Computed values

Compound; Space group; Functional; Result
Al4Bi2SeS; I-4m2; GGA-PBEsol; calculated band gap 0.0 eV
InSH; Pm; HSE06+D3; conduction-band effective mass 0.32 m_0